DFT-PBEsol predicts that O substituting for S in RaS2 in C2/c (1 in 16) has a ΔE$_{sub}$ of -0.58 eV.

OFR2 predicts that a Fe-for-Ga substitution in alpha-AgGaO$_{2}$ in R$\bar{3}$m (substitution level 1/13) (remark: doubtful: it includes the strain energy of another functional's geometry) has a ΔE$_{sub}$ of 1.69 eV.

DFT-HSE06 predicts that a Fe-for-Ti substitution in TiS$_{3}$ in P2$_{1}$/m (substitution level 1/8) (remark: doubtful: it includes the strain energy of another functional's geometry) has a ΔE$_{sub}$ of 5.09 eV.

DFT-r2SCAN predicts that a Ti-for-Al substitution in NiAs-type AlP in P6$_{3}$/mmc (substitution level 1/18) has a ΔE$_{sub}$ of -1.36 eV.

mBEEF gives Te substituting for As (next to 3 Al and 1 In) in In2Al2AsSb3 in Cm (1 in 6) (remark: doubtful: it includes the strain energy of another functional's geometry) a ΔE$_{sub}$ of 0.43 eV.

DFT-PBEsol predicts that In substituting for Ca in Ca2SnO4 in Pbam (1 in 8) has a ΔE$_{sub}$ of 4.67 eV.

DFT-r2SCAN predicts that an Al-for-Zn substitution (6-fold site) in ZrNiZn$_{3}$ in P$\bar{1}$ (substitution level 1/18) has a ΔE$_{sub}$ of -0.45 eV.

r²SCAN+rVV10 predicts that a Re-for-Mn substitution in SrMnP in P4/nmm (substitution level 1/8) (remark: doubtful) has a ΔE$_{sub}$ of -0.85 eV.

r²SCAN+SOC predicts that In substituting for Ag (4-fold site) in Sr2Ag3ZnAl4 in C222 (1 in 9) has a ΔE$_{sub}$ of -0.27 eV.

PET-MAD-S 1.6 (machine-learned potential) gives Ge substituting for Si in Ba2SiSe4 in P21/m (1 in 4) a ΔE$_{sub}$ of 0.81 eV.

optB88-vdW predicts that an Ag-for-Cd substitution in CsMg$_{2}$Cd$_{2}$As$_{3}$ in Pmmm (substitution level 1/8) (remark: doubtful: it includes the strain energy of another functional's geometry) has a ΔE$_{sub}$ of 0.71 eV.

DFT-HSE06 gives Pt substituting for Cu (site 3 of 3) in Y2Cu4SnGe3 in C222 (1 in 12) a ΔE$_{sub}$ of -1.33 eV.